Simulation summary

amorphous SiO₂ with 4.1×10¹⁴ OH/cm², reaction O-H* + RuCp2 → O-Ru(C5H5)* + CpH (RuCp2 = bis(cyclopentadienyl)ruthenium) at a full inhibitor layer of bis(dimethylamino)dimethylsilane (bound by SiMe2(NMe2)2 + H* → SiC4H12N* + C2H7N; 2.1 per nm²), 1.45 nm² periodic slab, gas held at 10 Pa; transition-state theory on ωB97M-V//r2SCAN+rVV10 (remark: not checked against measurements; an unconfirmed saddle; one patch of a glass that a learned potential made; the separated products may be too high; the slab has a lower form; with estimated vibrations); log10 of the net rate per site in s⁻¹, ignoring competing reactions (150 °C) -22.5; log10 of the net rate per site in s⁻¹, ignoring competing reactions (250 °C) -18.3; log10 of the net rate per site in s⁻¹, ignoring competing reactions (350 °C) -15.5